Simulation summary

When a sheet of Sn4Se3S5 is calculated with revTPSS (remark: doubtful: it includes the strain energy of another functional's geometry), the mixing enthalpy ΔH_mix with respect to SnSe2 and SnS2 in the same 2D structure is 5.110 meV/atom. When a nanosheet of ordered SnSe1.25S0.75 is calculated with DFT-PBE (remark: doubtful: the cell and its end members may not have kept one structure), the mixing enthalpy ΔH_mix with respect to SnSe2 and SnS2 in the same 2D structure is 5.867 meV/atom.